Within DFT (LDA), a 2D sheet of tin selenide (constrained to the GeSe lattice) is found to have an electron affinity of 3.43 eV. A 2D sheet of lead selenite was studied in DFT-PBEsol, where its electron affinity equals 5.25 eV.